Calculated properties

fluorinated α-Al2O3 (0001) surface with an F coverage of 15.3 nm⁻², reaction Al(acnac)3* → Al vacancy + Al(acnac)3(g) (acnac = 4-iminopent-2-en-2-olate) at a top Al atom (originally bonded to 3 O and 3 F), 1.37 nm² slab cell | rev-vdW-DF2//r2SCAN+rVV10 (remark: not checked against measurements; a state may be metastable) | etch product desorption energy: 1.58 eV
monoclinic HfO2 (P21/c), Sc on Hf's site next to a vacancy of O, charge +2, spin 1/2, on the O site with 3 Hf at a mean 2.08 Å, about C1 symmetry, nucleus: O with 2 Hf at 2.04 to 2.16 Å and 1 Sc at 2.10 Å, 2.53 Å from the atom with the most spin | r2SCAN on HSE06 geometries (remark: in a test radical the isotropic part was over 25% off the all-electron value) | Fermi contact hyperfine coupling a_iso of ¹⁷O: -27.6 MHz | electron–nuclear dipolar coupling constant T for ¹⁷O (A∥ = A_iso + 2T): -22.8 MHz
one zirconium atom on an unsupported 1T-HfSe2 monolayer with two selenium vacancies, one on each side, at the closest possible distance | r2SCAN+rVV10 (remark: not checked against measurements; the empty opening is metastable; assumes that the spin changes freely) | energy barrier for passing through the monolayer from the landing site: 1.17 eV | barrier to cross the sheet from its most stable binding site: 1.22 eV
Li-Hf co-doped wurtzite GaN with 8.33% Li and 16.7% Hf on the cation sites, unstressed, one Ga36Hf8Li4N48 SQS, +P to −P along the lowest unconstrained path located, 48 f.u. switched | r2SCAN+rVV10 (remark: not checked against measurements) | ferroelectric switching barrier: 81.6 meV per formula unit
anatase TiO2 (I41/amd), F on O's site next to N on O's site, charge +1, spin 1/2, about Cs symmetry, nucleus: O with 3 Ti at 1.91 to 2.00 Å, 2.75 Å from the atom with the most spin, mean of 2 alike | PBEsol on HSE06 geometries (remark: this charge is never the stable one) | Fermi contact hyperfine coupling a_iso of ¹⁷O: -9.47 MHz | electron–nuclear dipolar coupling constant T for ¹⁷O (A∥ = A_iso + 2T): -7.57 MHz | nuclear quadrupole coupling constant of ¹⁷O: 0.78 MHz | spin density integrated over the atom's Voronoi cell: 0.049 electrons
MgZn3Se4 (P-43m), C on Zn's site, an ordered alloy | HSE06 hybrid DFT | no-phonon line energy for electron trapping by the defect in charge state +2: 1.64 eV | reorganization energy for electron capture by the q = +2 defect: 0.77 eV | average phonon energy ⟨ħω⟩ for electron trapping at a defect of charge +2: 20 meV | S (Huang–Rhys, lower bound) for e⁻ capture at q = +2: 38.8 | classical CC-diagram barrier to nonradiative electron trapping by a defect of charge +2: 0.25 eV | emission peak energy for radiative electron capture in charge state +2: 0.87 eV
gaseous MgF2, name: magnesium difluoride | binary-encounter-Bethe (BEB) theory on G0W0 levels//ωB97X-D3(BJ) (remark: not checked against measurements) | electron-impact TICS at 15 eV: 0.170 Å² | electron-impact TICS at 20 eV: 1.16 Å² | electron-impact TICS at 30 eV: 2.60 Å² | electron-impact TICS at 50 eV: 4.03 Å² | electron-impact TICS at 70 eV: 4.57 Å² | electron-impact TICS at 100 eV: 4.76 Å²
the reaction Hf(CH3)(NH2)Cp2* + H* → Hf(NH2)Cp2* + CH4* on Hf/N-terminated HfN(100) | harmonic transition-state theory on RPBE//rev-vdW-DF2 | log10 k_fwd (s⁻¹ per site, unit coverages) at 200 °C: -0.9 | log10 k_fwd (s⁻¹ per site, unit coverages) at 300 °C: 1.6 | log10 k_fwd (s⁻¹ per site, unit coverages) at 400 °C: 3.4 | log10 of the site-normalized backward rate constant in s⁻¹ at unit coverages, 300 °C: -0.6
Ru(hfac)2(CO)2 adsorbed on Ru(0001) precovered with 5.0 O per nm², 1.59 nm² cell, hfac: hexafluoroacetylacetonate | RPBE//rev-vdW-DF2 (remark: the same calculation in rev-vdW-DF2 missed its lab check on clean surfaces) | adsorption energy, with more negative values meaning stronger binding: 1.62 eV | change in adsorption energy relative to the clean surface (positive = weaker binding): 0.59 eV
bixbyite In2O3 (Ia-3, cubic), zirconium atom occupying an indium lattice site neighboring a zinc atom occupying an indium lattice site, q = 0, In sites with In–O = 2.18 Å (×6) and In–O = 2.13–2.23 Å (×6), respectively | r2SCAN meta-GGA (remark: such values missed their lab check) | O 1s initial-state CLS (binding-energy scale, perfect-crystal reference) of one atom at a distance of 3.1 Å from the defect centre: 0.11 eV | O 1s initial-state CLS (binding-energy scale, perfect-crystal reference) of one atom at a distance of 3.5 Å from the defect centre: -0.33 eV | O 1s initial-state CLS (binding-energy scale, perfect-crystal reference) of one atom at a distance of 3.6 Å from the defect centre: -0.33 eV | O 1s initial-state CLS (binding-energy scale, perfect-crystal reference) of one atom at a distance of 3.7 Å from the defect centre: 0.06 eV
Al2O3/As-terminated In0.5Ga0.5As(001), As dangling bond (backed by one As, one Ga and one In) with O in place of the As (charge 0; 1.5 Å into the In0.5Ga0.5As from the interface; nearest its centre are O at 0.0 Å, As at 1.8 Å and In at 2.1 Å) in a stack | PBEsol on HSE06 geometries (remark: atoms' shifts narrowly missed their lab check; one small model of the interface; the alloy is an ordered stand-in) | initial-state shift in the 3d binding energy of one arsenic atom caused by the defect centered 3.6 Å away: 0.11 eV | initial-state shift in the 3d binding energy of one arsenic atom caused by the defect centered 3.9 Å away: -0.08 eV | initial-state shift in the 3d binding energy of one indium atom caused by the defect centered 3.9 Å away: -0.02 eV | initial-state shift in the 1s binding energy of one oxygen atom caused by the defect centered 4.2 Å away: -0.03 eV | initial-state shift in the 3d binding energy of one arsenic atom caused by the defect centered 4.3 Å away: 0.03 eV | initial-state shift in the 1s binding energy of one oxygen atom caused by the defect centered 4.4 Å away: -0.02 eV
tungsten at the commensurate interface between Cu(111) and the Ta-terminated (0001) surface of trigonal Ta2N, 1 solute per 0.72 nm², 13:9 surface unit cell match, twist angle 13.9°, Ta2N strain -1.2% and -1.2% | r2SCAN meta-GGA (remark: this method missed its lab check; an idealized interface, with no sites tried inside the Ta2N; the conductor would break within itself first) | solute-induced change in the work of separation per solute atom in the Rice-Wang model, solute on the Cu side after fracture (negative = embrittling): 0.95 eV | areal change in interface separation energy caused by the solute, solute left on the Cu surface: 0.21 J/m^2
Ge-O bond breaking by H3PO4(aq) in GeO modeled as a Ge(OH)-OGeOH cluster, associative pathway, 3 additional explicit waters, etchant concentration 1 mol/L | ωB97M-V/C-PCM//B3LYP-D4 (remark: this method missed its lab check; the change with temperature is unreliable; counts from a minimum that may not be reached; rough, as its top isn't a saddle) | log₁₀(k_TST/s⁻¹) per bond (80 °C, [etchant] = 1 M): 8.8 | log₁₀(k_TST/s⁻¹) per bond (160 °C, [etchant] = 1 M): 7.8
thermal ALD of CuAl2 on Al/Cu-terminated θ-CuAl2(101) from [CuI]3, then Al(CH3)3, then H2, doses: 10 Pa for 2 s then 100 Pa for 10 s then 100 Pa for 10 s, with 5 s purges | a mean-field microkinetic model on optB88-vdW//rev-vdW-DF2 (worse than guessing on published processes) (remark: this model missed its lab check; growth may be false or begin too cold, as the functionals may put it too far downhill; growth from the precursor alone may be false; saturation is unsure, as dense layers rebuild the surface; unlimited, CVD-like growth from an endless supply of gas, off the film's composition, with solid C favoured; not yet steady) | net Al atom uptake per ALD cycle at 200 °C: 0.00 atoms/nm² | net Cu atom uptake per ALD cycle at 200 °C: 10 atoms/nm²
amorphous Ga2O3, O atom (bonded to 2 Ga at 1.84 to 1.90 Å), defect-free, quenched sample 6 | r2SCAN with semicore states (remark: such values missed their lab check; a learned potential made the glass) | C_Q (e²qQ/h) of ¹⁷O: -4.72 MHz
a 5-atom Pd cluster on a free monolayer of MoS2, with one top S in 16 missing, lowest form found, unreacted with the surface | r2SCAN+rVV10 (remark: this method missed its lab check; this method wrongly makes the bulk metal magnetic) | E_form per atom (vs. bulk metal): 1.13 eV